At the hybrid DFT (HSE06) level, Mg on Ti's site next to N on O's site in anatase TiO2 (I41/amd) (in its lowest form at each charge) (remark: an unsure charge correction; the pair may not be bound; not checked against measurements) shows a change in charged-state formation energy at EF = VBM, q = -3, hydrostatic ΔV/V = +1.5% of -148 meV, a formation enthalpy change of the defect in charge state -3 with +2% equibiaxial strain in the (001) plane, Fermi energy at the valence-band edge of -561 meV and a change in defect formation energy at +1% strain under uniaxial stress along [100] for charge state -3, most favorable orientation, Fermi level at the VBM of -122 meV.